[r²SCAN] CuTi2Se4 (Fd-3m): average volume per atom = 21 Å³/atom
[r²SCAN] rhombohedral Rb2CePd3F12 (R-3m): electric field gradient Vzz at Rb = -1.87 ×10²¹ V/m², EFG asymmetry parameter η at the Rb site = 0.00, Rb quadrupolar coupling magnitude = 6.03 MHz, highest Rb NQR frequency = 3.02 MHz, electric field gradient Vzz at Ce = 14.4 ×10²¹ V/m², EFG asymmetry parameter η at the Ce site = 0.00
[GW (G0W0@r²SCAN)] tetragonal BaAgSeF (P4/nmm): calculated Eg^dir = 2.60 eV, renormalisation factor Z at the valence-band maximum = 0.78, Z factor at the conduction band edge = 0.81, calculated band gap with SOC = 2.51 eV, calculated minimum direct band gap with spin-orbit coupling = 2.51 eV
[HSE06] orthorhombic Ca3PbH2 (Cmcm): calculated Eg^dir = 0.51 eV, calculated band gap with SOC = 0.26 eV, calculated minimum direct band gap with spin-orbit coupling = 0.26 eV